First-principles data

Task: estimate the PET-OMat-S (machine-learned potential) result for Sc4Pt3In (R-3m, no. 166).
Answer: G_Hill 24.10 GPa, polycrystalline Young's modulus (Hill) 67.47 GPa, C11 162.2 GPa, C12 98.36 GPa, C13 79.85 GPa and C33 170.3 GPa

Task: estimate the DD-RSH-CAM result for C14H22Cl2Cu2N4O2 (P-1) (at 4 GPa).
Answer: theoretical band-gap energy 2.39 eV